DFT results

compound & space group & case & method & remark & result \\
\hline
t-ZrO$_2$ & - & N dopant on an O site (N$_\text{O}$), with 25% nitrogen & HSE06@PBE & - & computed gap between filled and empty levels 1.699 eV; net spin moment of the cell 1 μB; largest spin moment on one atom 0.277 μB \\
SiGe7 & P3m1 & - & DFT-PBE & - & computed gap between filled and empty levels 0.000 eV \\
Zn$_2$MgO$_3$ & P3m1 & Cu dopant on a Zn site (Cu$_\text{Zn}$) (site 1 of 4), on 1 of 12 sublattice sites & PBEsol0 & - & computed gap between filled and empty levels 2.982 eV; net spin moment of the cell 1 μB; largest spin moment on one atom 0.782 μB \\
MoWS$_2$Te$_2$ & P$\bar{6}$m2 & -1.6% biaxial strain in the (0001) plane, indexed on the ordered cell & HSEsol & - & computed gap between filled and empty levels 0.000 eV \\
AlTi$_4$N$_3$ MAX phase & - & Ge dopant on an Al site (Ge$_\text{Al}$), with 16.7% germanium & DFT (LDA) & - & computed gap between filled and empty levels 0.000 eV \\
PbSn2SSe2 & P3m1 & Bi substituting for Sn (next to 3 S and 3 Se), 25% Bi & HSE03 & - & computed gap between filled and empty levels 0.000 eV \\
FeMgCaH$_6$ & F$\bar{4}$3m & In dopant on a Fe site (In$_\text{Fe}$), on 1 of 4 sublattice sites & DFT-PBEsol & - & computed gap between filled and empty levels 0.000 eV \\
SnGe$_7$Si$_4$ & P3m1 & neutral Ge-on-Si antisite (Ge$_\text{Si}$) (site 1 of 4), 36-atom simulation cell & DFT (LDA) & - & computed gap between filled and empty levels 0.000 eV \\
Si$_3$Ge$_2$Sn & P3m1 & Ga dopant on a Si site (Ga$_\text{Si}$) (next to 1 Ge and 3 Si), on 1 of 12 sublattice sites & rev-vdW-DF2 & - & computed gap between filled and empty levels 0.000 eV \\
ordered Si$_{0.5}$Ge$_{0.5}$ & P3m1 & neutral Si vacancy (V$_\text{Si}$) (site 2 of 6), 48-atom simulation cell & hybrid DFT (HSE06) & doubtful: the moment doesn't fit the electron count, so bands are partly filled on this k-mesh & computed gap between filled and empty levels 0.000 eV; net spin moment of the cell 1 μB; largest spin moment on one atom 0.173 μB \\
2H-MoSe$_2$ & P6$_3$/mmc & Bi dopant on a Mo site (Bi$_\text{Mo}$), on 1 of 8 sublattice sites & rev-vdW-DF2 & - & computed gap between filled and empty levels 0.000 eV \\
In5Ga2AlSb8 & Amm2 & Si substituting for Ga, 1 in 4 & PBE+D3 & - & computed gap between filled and empty levels 0.000 eV \\
Ge3Si7 & Cm & Mg substituting for Si (site 2 of 7), 1 in 21 & HSEsol & - & computed gap between filled and empty levels 0.000 eV \\
ordered Sn$_{0.25}$Ge$_{0.75}$ & P6$_3$mc & neutral Ge vacancy (V$_\text{Ge}$) (next to 1 Ge and 3 Sn), 32-atom simulation cell & DFT-PBE & - & computed gap between filled and empty levels 0.000 eV \\
InN & F-43m & As substituting for N, 1 in 16 & DFT-PBE & - & computed gap between filled and empty levels 0.000 eV \\
Hg$_3$Cd$_2$Se$_2$Te$_3$ & Cm & Sb dopant on a Se site (Sb$_\text{Se}$) (next to 3 Cd and 1 Hg), on 1 of 6 sublattice sites & DFT (LDA) & - & computed gap between filled and empty levels 0.000 eV \\
NbCuO$_3$ & R$\bar{3}$c & Mo dopant on a Nb site (Mo$_\text{Nb}$), on 1 of 8 sublattice sites & LDA (VWN) & - & computed gap between filled and empty levels 0.000 eV \\
Ga$_2$InAs$_3$ & Cm & +0.8% biaxial strain in the (10$\bar{1}$0) plane ({211} of the parent cubic lattice) & DFT (r2SCAN) & - & computed gap between filled and empty levels 0.157 eV \\
Si$_4$C$_2$SnGe & Pm & Sb dopant on a Ge site (Sb$_\text{Ge}$), on 1 of 4 sublattice sites & DFT (r2SCAN) & - & computed gap between filled and empty levels 0.000 eV \\
GeSb2Se4 & - & Bi substituting for Sb (site 2 of 2) in a sheet, 1 in 8 & PW91 & - & computed gap between filled and empty levels 0.055 eV \\
ordered Sn$_{0.125}$Si$_{0.875}$ & Pmm2 & Al dopant on a Sn site (Al$_\text{Sn}$), on 1 of 4 sublattice sites & DFT-PBEsol & - & computed gap between filled and empty levels 0.000 eV \\
InKTe$_2$ & I4/mcm & Ti dopant on an In site (Ti$_\text{In}$), on 1 of 8 sublattice sites & hybrid DFT (HSE06) & - & computed gap between filled and empty levels 1.538 eV; net spin moment of the cell 1 μB; largest spin moment on one atom 0.879 μB \\
MoW$_2$S$_6$ & - & neutral Mo-on-S antisite (Mo$_\text{S}$) (next to 2 Mo and 1 W) in a sheet, 27-atom simulation cell & PBEsol0 & - & computed gap between filled and empty levels 2.179 eV; net spin moment of the cell 2 μB; largest spin moment on one atom 1.665 μB \\
Ti$_3$La$_4$O$_{12}$ & R$\bar{3}$ & Zr dopant on a La site (Zr$_\text{La}$) (6-fold site), on 1 of 8 sublattice sites & HSE06+D3(BJ) & doubtful: the step to a band edge, which was taken from another method's bands, may not hold here & computed gap between filled and empty levels 0.000 eV \\
ordered In$_{0.5}$Al$_{0.5}$N & Cm & neutral In vacancy (V$_\text{In}$), +1% biaxial strain in the (10$\bar{1}$0) plane of the ordered structure, 32-atom supercell & HSE06@PBE & - & computed gap between filled and empty levels 0.887 eV; net spin moment of the cell 3 μB; largest spin moment on one atom 0.232 μB \\
In$_2$CS & P3m1 & Sn dopant on an In site (Sn$_\text{In}$) (4-fold site), doped with 12.5% tin, biaxially strained by +1% in the ordered crystal's own (0001) plane & DFT-PBEsol & - & computed gap between filled and empty levels 0.000 eV \\
orthorhombic SiS$_2$ & Ibam & Sb dopant on a S site (Sb$_\text{S}$), on 1 of 24 sublattice sites & HSE06@PBE & - & computed gap between filled and empty levels 1.500 eV; net spin moment of the cell 1 μB; largest spin moment on one atom 0.287 μB \\
B6As & R-3m & C substituting for B (next to 6 B), 1 in 24 & DFT-PBE & - & computed gap between filled and empty levels 0.000 eV \\
rhombohedral graphite (C) & R-3m & B substituting for C, 2% B & GFN1-xTB (tight binding) & - & computed gap between filled and empty levels 0.000 eV \\
InTlP$_2$ & Cm & Ge dopant on a P site (Ge$_\text{P}$) (next to 1 In and 3 Tl), -2% (11$\bar{2}$0) biaxial strain ({110} of the parent cubic lattice), 5.56% Ge-doped & DFT-PBE & doubtful: the moment doesn't fit the electron count, so bands are partly filled on this k-mesh & computed gap between filled and empty levels 0.000 eV \\
NiGa2S4 & - & Sn substituting for Ga in a sheet, 1 in 8 & DFT (r2SCAN) & not the ground state; doubtful: the moment doesn't fit the electron count, so bands are partly filled on this k-mesh & computed gap between filled and empty levels 0.000 eV \\
WMoSe3Te & P3m1 & I substituting for Se (site 6 of 6), 16.7% I & hybrid DFT (HSE06) & - & computed gap between filled and empty levels 0.000 eV \\